Calculated properties

Q: What does DD-PBE0 on HSE06 geometries give for a C-vacancy complex (CSi–VSi) in diamond cubic Si (charge +1, spin 1/2, about C3v symmetry, nucleus: Si with 4 Si at 2.35 to 2.38 Å, 3.4 Å from the atom with the most spin, mean of 3 alike) (remark: sensitive to the k-mesh)?
A: The local spin population from Voronoi analysis is 0.045 electrons.